First-principles data

compound; space group; system; theory; result
Hf3SnS8 (hafnium tin sulfide); No. 166; -; r2SCAN; computed VBM–CBM gap 0.32 eV
intermetallic Fe2Ni3Cu (110) surface; No. 123; 10.5 Å thick film; PET-OMat-S (machine-learned potential); surface energy σ 2.31 J m-2